amorphous Sn₀.₇₆Zn₀.₁₄In₀.₁O₁.₈₁ by r²SCAN+rVV10 (remark: a learned potential made the glass) → material density 6.629 g/cm3, modulus of elasticity 129.353 GPa, average cation coordination number 5.712, avg. bond length 2.070 angstrom, energy of formation -1.740 eV atom⁻¹
amorphous Al₂₁Zr₇₉ by r2SCAN meta-GGA (remark: a learned potential made the glass) → material density 5.926 g/cm3, average atomic coordination 12.14, avg. bond length 3.133 angstrom, energy of formation -0.104 eV atom⁻¹
amorphous In₀.₅Sn₀.₂₄Zn₀.₁₇Al₀.₀₉O₁.₅₃₅ by r²SCAN+rVV10 (remark: a learned potential made the glass) → material density 6.408 g/cm3, modulus of elasticity 108.640 GPa, average cation coordination number 5.372, avg. bond length 2.087 angstrom, energy of formation -1.876 eV atom⁻¹
amorphous Hf52Zr24Ta15Al9 oxide by r²SCAN+rVV10 (remark: a learned potential made the glass) → material density 7.860 g/cm3, modulus of elasticity 147.184 GPa, average cation coordination number 6.161, avg. bond length 2.075 angstrom, energy of formation -3.551 eV atom⁻¹
amorphous Al₀.₇₂Zr₀.₁₇Si₀.₁₁O₁.₆₄ by r²SCAN+rVV10 (remark: a learned potential made the glass) → material density 3.518 g/cm3, modulus of elasticity 129.907 GPa, average cation coordination number 4.774, avg. bond length 1.863 angstrom, energy of formation -3.253 eV atom⁻¹
Si₁₇.₆B₉.₈P₆.₄O₆₆.₁ glass by r²SCAN+rVV10 (remark: a learned potential made the glass) → material density 2.25 g/cm3
amorphous Hf₀.₄₉Si₀.₃₉Zr₀.₁₂O₂ by r²SCAN+rVV10 (remark: a learned potential made the glass) → material density 5.860 g/cm3, modulus of elasticity 92.186 GPa, average cation coordination number 5.270, avg. bond length 1.960 angstrom, energy of formation -3.377 eV atom⁻¹
amorphous Si83Ca17 oxynitride with 5% N by r²SCAN+rVV10 (remark: a learned potential made the glass) → material density 2.48 g/cm3
amorphous B₆Co₂₇Fe₄₉Ta₁₈ by r2SCAN meta-GGA (remark: a learned potential made the glass) → material density 10.3 g/cm3
amorphous Hf₀.₇₈La₀.₁₄Si₀.₀₈O₁.₉₃ by r²SCAN+rVV10 (remark: a learned potential made the glass) → material density 8.35 g/cm3
amorphous Fe68Zr20P12 by r2SCAN meta-GGA (remark: a learned potential made the glass) → material density 7.09 g/cm3
amorphous Ge₃₁Se₅₂Te₁₇ by r²SCAN+rVV10 (remark: a learned potential made the glass) → material density 4.461 g/cm3, modulus of elasticity 16.344 GPa, average atomic coordination 2.633, avg. bond length 2.443 angstrom, energy of formation -0.140 eV atom⁻¹
amorphous Si53Mg47 oxynitride with 48% N by r²SCAN+rVV10 (remark: a learned potential made the glass) → material density 2.894 g/cm3, modulus of elasticity 152.958 GPa, average cation coordination number 4.295, avg. bond length 1.887 angstrom, energy of formation -2.061 eV atom⁻¹
amorphous B₄₀Ta₅W₅₅ by r2SCAN meta-GGA (remark: a learned potential made the glass) → material density 15.5 g/cm3
amorphous Ge₃₅Sb₃₄Te₃₁ by r²SCAN+rVV10 (remark: a learned potential made the glass) → material density 5.719 g/cm3, modulus of elasticity 33.576 GPa, average atomic coordination 3.143, avg. bond length 2.728 angstrom, energy of formation 0.099 eV atom⁻¹
amorphous Al₀.₃₉Sr₀.₂₆Hf₀.₂₃Sc₀.₁₂O₁.₄₈₅ by r²SCAN+rVV10 (remark: a learned potential made the glass) → material density 5.125 g/cm3, modulus of elasticity 102.072 GPa, average cation coordination number 5.536, avg. bond length 2.168 angstrom, energy of formation -3.453 eV atom⁻¹
amorphous La₀.₁₈₁₈Hf₀.₁₈₁₈O₀.₆₃₆₄ by r²SCAN+rVV10 (remark: a learned potential made the glass) → material density 7.74 g/cm3
amorphous Ti52Nb48 oxide by r²SCAN+rVV10 (remark: a learned potential made the glass) → material density 4.319 g/cm3, modulus of elasticity 98.500 GPa, average cation coordination number 5.707, avg. bond length 1.958 angstrom, energy of formation -3.054 eV atom⁻¹
amorphous Si₀.₈₆Zr₀.₁₄OxNy (N/(N+O) = 0.66) by r²SCAN+rVV10 (remark: a learned potential made the glass) → material density 3.32 g/cm3
amorphous Si₀.₆₃Ti₀.₂₅B₀.₁₂O₁.₉₄ by r²SCAN+rVV10 (remark: a learned potential made the glass) → material density 2.407 g/cm3, modulus of elasticity 51.798 GPa, average cation coordination number 4.010, avg. bond length 1.659 angstrom, energy of formation -2.978 eV atom⁻¹
amorphous Hf₀.₅₂Si₀.₂₅Zr₀.₂₃O₂ by r²SCAN+rVV10 (remark: a learned potential made the glass) → material density 6.748 g/cm3, modulus of elasticity 117.753 GPa, average cation coordination number 5.820, avg. bond length 2.034 angstrom, energy of formation -3.498 eV atom⁻¹
amorphous Si₀.₅₅K₀.₃P₀.₁₅O₁.₆₂₅ by r²SCAN+rVV10 (remark: a learned potential made the glass) → material density 2.35 g/cm3
amorphous Hf₀.₆₁Zr₀.₂₁La₀.₁₈O₁.₉₁ by r²SCAN+rVV10 (remark: a learned potential made the glass) → material density 7.992 g/cm3, modulus of elasticity 122.952 GPa, average cation coordination number 6.549, avg. bond length 2.193 angstrom, energy of formation -3.723 eV atom⁻¹
amorphous Si60B40 oxynitride with 59% N by r²SCAN+rVV10 (remark: a learned potential made the glass) → material density 2.499 g/cm3, modulus of elasticity 143.442 GPa, average cation coordination number 3.574, avg. bond length 1.610 angstrom, energy of formation -1.645 eV atom⁻¹